First-principles data

Na10Co4O9 (P-1, #2)
functional: r2SCAN+U
E above hull: 0.0 meV per atom
calculated density: 3.14 g/cc

InTi4Se8 (R-3m, #166)
functional: r2SCAN+rVV10
ħω_p (intraband, unscreened): 1.91 eV
lowest of the three principal unscreened plasma energies: 0.95 eV
ħω of the lowest plasmon: 18.55 eV
αs (opaque sample): 60 %
fraction of daylight transmitted by a 10-nm-thick film: 52 %
width of the hyperbolic frequency range: 0.00 eV

Rb4AcU3Te8 (R-3m, #166)
functional: r2SCAN+rVV10
occupation n_5f per U atom: 3.2
occupied U 5f band center relative to the valence band maximum: -0.24 eV
occupation n_5s per Te atom: 1.7
occupied Te 5s band center relative to the valence band maximum: -11.04 eV
occupation n_5p per Te atom: 4.7
occupied Te 5p band center relative to the valence band maximum: -2.69 eV

Mg2InGa2 (P4/mbm, #127)
functional: r2SCAN
plasma frequency: 7.77 eV
rms band velocity at the Fermi level: 11.5 ×10⁵ m/s
ρ0 × λ: 9.76 ×10⁻¹⁶ Ω m²
minimum plasma energy ħω_p: 7.08 eV
largest principal plasma frequency: 8.99 eV
product of resistivity and electron mean free path along the most favourable axis: 7.92 ×10⁻¹⁶ Ω m²